DFT-r2SCAN run on Sr12Cu6In in Im-3 finished: D(E_F) = 0.78 per eV per atom
DFT-HSE06 run on NNa₃O₉P₃V in P2₁3, no. 198 finished: theoretical electronic band gap = 3.4 eV
DFT-r2SCAN run on TiNb4C4 in I4/m finished: average volume per atom = 12 Å3/atom
DFT-r2SCAN run on YScPd4Al2 in P-6m2 finished: imaginary dielectric function ε_2 (interband only) at 3 eV = 11, imaginary dielectric function ε_2 (interband only) at 5 eV = 7.0
r²SCAN+U+rVV10 run on AgBr₆MnTl₂ in C2/m, no. 12 finished: magnetic moment = 0.4 μB/atom
DFT-r2SCAN run on Al₂AuLaZn in I-4m2, no. 119 finished: Re ε_r at 633 nm wavelength = 3.7, optical dielectric constant (imaginary part, 633 nm) = 20
DFT-r2SCAN run on MgRh2Sn4 in R-3m finished: unscreened free-carrier plasma energy ħω_p = 5.29 eV, lowest of the three principal unscreened plasma energies = 3.10 eV, lowest volume plasmon energy E_p = 14.52 eV, localized surface plasmon resonance quality factor −ε_1/ε_2 at 633 nm = 0.38, solar absorptance at zero transmittance = 38 %, T_lum (film thickness 10 nm) = 37 %
DFT-r2SCAN run on FeMn₂Ni in P4mm, no. 99 finished: iron electric field gradient (V_zz) = 0.41 ×10²¹ V/m², EFG asymmetry (Fe) = 0.00, nickel electric field gradient (V_zz) = -3.19 ×10²¹ V/m², EFG asymmetry (Ni) = 0.00, Ni quadrupolar coupling constant C_Q (absolute value) = 12.5 MHz, position of the highest-frequency peak in the nickel NQR spectrum = 6.25 MHz
DFT-r2SCAN run on LuNiSi₂ in Cmcm, no. 63 finished: minimum Ni–Si interatomic distance = 2.22 Å, minimum Lu–Si interatomic distance = 2.94 Å
DFT-r2SCAN run on HfO₃Sr in Imma, no. 74 finished: Hf quadrupolar coupling constant C_Q (absolute value) = 307 MHz, position of the highest-frequency peak in the hafnium NQR spectrum = 62.6 MHz
r²SCAN+rVV10 run on TlAg2RuCl8 in P2/m finished: E_hull = 23 meV atom⁻¹, crystal binding energy relative to isolated atoms = 2.97 eV atom⁻¹, mass density = 4.73 g cm⁻³, E_form (SOC) = -0.804 eV atom⁻¹
DFT-r2SCAN run on LaMn₉Si₄ in I4/mcm, no. 140 finished: lanthanum electric field gradient (V_zz) = 0.90 ×10²¹ V/m², EFG asymmetry (La) = 0.00, La quadrupolar coupling constant C_Q (absolute value) = 4.47 MHz, position of the highest-frequency peak in the lanthanum NQR spectrum = 0.959 MHz, silicon electric field gradient (V_zz) = -1.98 ×10²¹ V/m², EFG asymmetry (Si) = 0.35